Simulation summary

alpha-Al2O3 (R-3c), La on Al's site next to Y on Al's site, charge +2, spin 1, about C1 symmetry
functional: r2SCAN on HSE06 geometries
sum of Al atomic spin populations: -0.03 electrons
sum of La atomic spin populations: 0.05 electrons
sum of O atomic spin populations: 1.98 electrons
sum of Y atomic spin populations: -0.01 electrons

wurtzite AlN (P63mc), Si on Al's site next to Ti on Al's site, charge 0, spin 1, about C1 symmetry
functional: hybrid DFT (HSE06)
sum of Al atomic spin populations: 0.15 electrons
sum of N atomic spin populations: 0.24 electrons
sum of Si atomic spin populations: 0.01 electrons
sum of Ti atomic spin populations: 1.60 electrons